First-principles data

crystal, symmetry, functional, permittivity at 633 nm (ε1), permittivity at 633 nm (ε2)
Al₃Ga₃Nb₂, "P-4m2, #115", DFT-r2SCAN, 18, 23